Calculated properties

crystal  system  method  remark  result
Ia-3 In₂O₃ containing 1.9×10²¹ Br atoms/cm³ in place of 4.17% of the O atoms  periodic array of neutral dopants, at the undoped r2SCAN lattice, no spin-orbit coupling  LAK on r2SCAN geometries  not checked against measurements  Fermi velocity relative to that of the undoped band, corrected for supercell zone folding 0.99; spectral weight of the unfolded band at the Fermi surface 93 %; Br character of the band at the Fermi surface 2.1 %; projection of the pristine host band onto the atom the dopant replaces, at the Fermi surface 1.9 %
F-43m CdTe containing 4.5×10²⁰ cm⁻³ of Cu_Cd defects (3.12% of Cd sites)  periodic array of neutral dopants, at the undoped r2SCAN+rVV10 lattice, no spin-orbit coupling  r2SCAN meta-GGA  not checked against measurements; the mass is rough, as the band is strongly mixed  Fermi velocity relative to that of the undoped band, corrected for supercell zone folding 0.91
β-Ga₂O₃:As (C2/m) with [As] = 1.6×10²¹ cm⁻³ (4.17% of the Ga sites)  periodic array of neutral dopants, site beside 6 O, at the undoped r2SCAN lattice, site symmetry m, no spin-orbit coupling  r2SCAN meta-GGA  not checked against measurements; another form is close in energy, and other methods may prefer it  relative conduction band velocity at E_F assuming one electron per dopant (doped over undoped, with the dopant-array band-folding correction) 0.95; unfolded conduction-band spectral weight at the Fermi level expected for one electron per dopant 88 %; As-projected weight of the conduction band at the E_F expected for one electron per dopant 1.9 %; pre-doping CB weight on the replaced atom at E_F for 1 e⁻ per dopant 2.0 %
ZnSe (F-43m) with 6.25% of the Se atoms replaced by I (1.4×10²¹ cm⁻³)  periodic array of neutral dopants, at the undoped r2SCAN lattice, no spin-orbit coupling  LAK on r2SCAN geometries  not checked against measurements  Fermi velocity relative to that of the undoped band, corrected for supercell zone folding 1; spectral weight of the unfolded band at the Fermi surface 94 %; I character of the band at the Fermi surface 2.3 %; projection of the pristine host band onto the atom the dopant replaces, at the Fermi surface 2.7 %